First-principles data

Hg3SeS2 (Cc) by r2SCAN+rVV10 -> compression modulus 59 GPa
intermetallic Hf4Ni15Sn (P4/mmm) by r2SCAN -> compression modulus 196 GPa
TiTa11WSi3B14 (Pmmn) by r2SCAN -> compression modulus 284 GPa
MgVSiO4 (P4_122) by r2SCAN+U -> compression modulus 196 GPa
LaLuS3 (lanthanum lutetium sulfide) (Pnma) by r2SCAN+rVV10 -> compression modulus 76 GPa
Y2MgB4O10 (P2_1/c) by r2SCAN -> compression modulus 202 GPa
Ag4CdO5 (silver cadmium oxide) (I4/m) by r2SCAN -> compression modulus 150 GPa
BiSb2As (R3m) by r2SCAN+D4 -> compression modulus 39 GPa
intermetallic NbGa2 (I4_1/amd) by r2SCAN -> compression modulus 139 GPa
Ag4CrSn3Te8 (silver chromium tin telluride) (R-3m) by r2SCAN -> compression modulus 56 GPa
HgZn3 (P63/mmc) by r2SCAN -> compression modulus 62 GPa
Pr3IrTe2 (C2/m) by r2SCAN -> compression modulus 62 GPa
ScHf3N (scandium hafnium nitride) (Pmn2_1) by r2SCAN -> compression modulus 120 GPa
Nd7O8Te2 (I4mm) by r2SCAN+D4 -> compression modulus 50 GPa
Mg2GeSiN4 (Pmn2_1) by r2SCAN -> compression modulus 174 GPa
Rb3Mg2Cl7 (rubidium magnesium chloride) (I4/mmm) by r2SCAN -> compression modulus 27 GPa